Computed values

crystal	case	functional	remark	result
isolated Se atom on suspended pristine monolayer h-BN	-	transition-state theory on r2SCAN+rVV10	not checked against measurements; bonds of the sheet break open; the atom probably desorbs more easily than it passes; rough, by a factor of ten or more; no tunnelling	common logarithm of the rate per second of passage over the barrier through the sheet, from where it lands, at 25 °C -120.6; log10 of the prefactor for crossing the barrier through the sheet in s⁻¹ (from where it lands, 25 °C) 11.5; common logarithm of the rate per second of passage over the barrier through the sheet, from where it lands, at 400 °C -47.0; log10 of the prefactor for crossing the barrier through the sheet in s⁻¹ (from where it lands, 400 °C) 11.5
Rh interstitial in a-WN	seeded in the largest open-volume sites and relaxed, site-averaged	PBEsol on r2SCAN geometries	not checked against measurements; a learned potential made the glass; the glass settled further at some sites	dissolution energy relative to bulk Rh 0.28 eV
pristine rhodium (111) substrate	Cl atom (bonded to Al, and to Rh of the surface) of intact adsorbed AlMe2Cl, surface coverage 1.01 nm⁻²	PBEsol ΔSCF on r2SCAN+rVV10 geometries	not checked against measurements; partly dissociated, with a bond stretched by over 18%; at best metastable, as a reacted form is lower	core-level Cl 2p3/2 binding-energy shift (relative to Cl bonded to Al in gaseous AlMe2Cl, after adding the adsorbate-free surface's work function) -1.56 eV
amorphous indium gallium zinc oxide (In:Ga:Zn = 1:1:4 in atomic ratio) with interstitial hydrogen	site-averaged value	HISS	a learned potential made the glass; not checked against measurements	(+1/-1) transition level below the conduction band minimum (only hydride configurations counted for charge -1) -0.45 eV
a Ge dangling bond (backed by two Ge and one O) near the interface of GeO2 on Ge(001)	0.9 Å into the Ge from interface 1, total charge 0, reaction: Ge-H + H′2 → Ge-H′ + HH′	RPBE + transition-state theory with a kT/h prefactor	one path at one site in one model; an end point may not be fully relaxed; more than one step, with one saddle converged; not checked against measurements	log10 kf (kf in s⁻¹, ZPE-corrected) at 125 °C -15.4; log10 kf (kf in s⁻¹, ZPE-corrected) at 400 °C -3.6
trifluoroacetylacetone (enol) adsorbed on bare TiN(100)	undissociated, 0.86 molecules/nm²	r2SCAN+rVV10	at best metastable, as a reacted form is lower in r2SCAN+rVV10	shortest bond from adsorbate C to surface Ti 2.30 Å; shortest bond from adsorbate O to surface Ti 1.99 Å; largest change in carbon-oxygen bond length on adsorption 0.168 Å; largest change in carbon-carbon bond length on adsorption 0.121 Å; largest change in oxygen-hydrogen bond length on adsorption -0.046 Å
gas-phase reaction SiH2I2 → SiHI2 + H	-	a collision-limit estimate on ωB97M-V//PBE0-D3(BJ)	not checked against measurements	upper-limit estimate of log10(k∞ / s⁻¹) at T = 200 °C -23.2; upper-limit estimate of log10(k∞ / s⁻¹) at T = 300 °C -16.2; upper-limit estimate of log10(k∞ / s⁻¹) at T = 400 °C -11.2
Ru(0001)-p(2×2)-O (θ = 1/4, hcp sites)	N atom (bonded to 2 C) of intact adsorbed 1,2,4-triazole, surface coverage 0.99 nm⁻²	r2SCAN ΔSCF on r2SCAN+rVV10 geometries	its lab check passed, but had no case like this	N 1s core-electron binding energy (CEBE) from EF on a scale anchored to one measured line 398.83 eV
SiO2(101) surface (α-cristobalite) bearing 4.9 OH/nm² as single silanols	reaction O-H* + Hf(NEt2)4 → O-Hf(NEt2)3* + HNEt2 (first ligand exchange), 1.63 nm² surface cell	ωB97M-V//r2SCAN+rVV10	not checked against measurements; other bonds change too	E(separated products) − E(separated reactants) -2.91 eV
Si(100)-(2×1), with one H on each dimer atom	Si3H8 adsorbed, 1.18 nm² cell	r2SCAN+rVV10	not checked against measurements	energy of molecular adsorption, with negative values meaning bound -0.43 eV
In-Ga-Zn oxide (amorphous, 2:1:3 metal atomic ratio)	Zn atom (neighbours O at 1.93, 1.99, 2.14 and 2.36 Å; H at 1.77 Å; nearest metal Zn at 2.88 Å; 1.77 Å from the defect) at an O vacancy holding one H (charge +1; as H on metal; the missing O was bonded to 2 In and 1 Zn; nearest metals Zn at 1.8 Å, In at 2.0 Å, In at 2.3 Å, In at 3.3 Å and Zn at 3.5 Å)	LAK on r2SCAN geometries	such values missed their lab check; a learned potential made the glass	⁶⁷Zn C_Q -19.6 MHz; quadrupolar asymmetry 0.60
gas-phase dissociation HfCp(OMe)2 → Hf(OMe)2 + Cp	-	ωB97M-V//ωB97X-D3(BJ)	not checked against measurements	bond dissociation energy at 0 K 4.08 eV
one Sc atom on free-standing monolayer h-BN with a divacancy	-	rev-vdW-DF2 on r2SCAN+rVV10 geometries	the same calculation in r2SCAN+rVV10 missed its lab check	Eb at the lowest-energy site, relative to the free atom (positive = bound) 8.35 eV; relative energy of the permeation transition state (reference: isolated atom) -7.36 eV; energy relative to an adatom on the pristine sheet at its deepest site -7.81 eV; energy at the top of the pass-through path measured from the adatom state on the pristine monolayer -6.83 eV
otherwise H-passivated Si(001)-2×1 surface	reaction SiH3CH3(g) → SiH3* + CH3* (dissociative adsorption) at neighbouring atoms of two dimers in one row (bare Ge and bare Ge), 2.36 nm² surface cell	transition-state theory on r2SCAN+rVV10	this method missed its lab check on barriers	common logarithm of the rate constant in s⁻¹ for the adsorbed reactant to cross the barrier at 800 °C 6.4; common logarithm of the rate constant in s⁻¹ for the adsorbed reactant to cross the barrier at 1000 °C 7.3
amorphous HfO2 with 6.7 OH per nm²	bis(cyclopentadienyl)dimethylhafnium adsorbed on a full inhibitor layer of butanethiol (bound by BuSH + OH* → C4H9S* + H2O; 3.3 per nm²), 1.19 nm² cell	transition-state theory on HSE06-D3(BJ)//r2SCAN+rVV10	not checked against measurements; one patch of a glass that a learned potential made; with estimated vibrations	Ea(molecular desorption, 250 °C) in the Arrhenius rate law 0.64 eV; decadic logarithm of the molecular desorption rate constant in s⁻¹ at 150 °C 10.2; decadic logarithm of the molecular desorption rate constant in s⁻¹ at 250 °C 11.7; decadic logarithm of the molecular desorption rate constant in s⁻¹ at 350 °C 12.6
equilibrium in water between reactants [B(OH)4]⁻ + C2H5NO2 and products [B(C2H4NO2)(OH)3]⁻ + H2O	ligand, in any protonation state: glycinate	r2SCAN-D4/SMD//B3LYP-D4 with no outer waters	not checked against measurements, and ωB97M-V/SMD's mean absolute error on binding constants is 8.1 log units	log10(Keq) at T = 25 °C 0.3